Simulation summary

Formula & Symmetry & System & Functional & Theoretical minimum direct band gap [eV] \\
\hline
rhombohedral Al$_5$As$_3$Sb$_2$ & #160 & - & rev-vdW-DF2 & 0.581 \\
Al3P2As & C2/m & on the lattice of Ga3P2As & DFT-HSE06 & 1.217 \\
Cd4HgSe5 & R3m & at 2 GPa & PBEsol0+SOC & 1.458 \\
trigonal LaPbSbO$_6$ & #149 & at 15 GPa & DFT-HSE06 & 4.232 \\
monoclinic K$_2$YBiS$_4$ & #10 & +1.5% uniaxial strain along [100] & evGW0@PBEsol & 3.357 \\
orthorhombic InAl$_3$As$_4$ & #38 & on the lattice of InAl3P4 & DFT (LDA) & 1.170 \\
TlMgAlI2Br4 & C2 & - & DFT-HSE06 & 3.955 \\
AlBN2 & Cm & at 1.5 GPa & DFT-HSE06 & 4.847 \\